Within PET-OMat-S (machine-learned potential), PdNiBi2 intermetallic [P-3m1, no. 164] (remark: without LO-TO splitting) is found to have a top optical phonon of 198 cm-1. ordered InTe0.5Se0.5 [R3m, no. 160] was studied in PBE+D3(BJ) (remark: without LO-TO splitting), where its top optical phonon equals 209 cm-1. Within PET-OMat-S (machine-learned potential), LiAg2 intermetallic [P-3m1, no. 164] (remark: without LO-TO splitting) is found to have a top optical phonon of 359 cm-1. Within SevenNet-l3i5 (machine-learned potential), IrCo2Ag intermetallic [Pmmm, no. 47] (remark: without LO-TO splitting) is found to have a top optical phonon of 214 cm-1.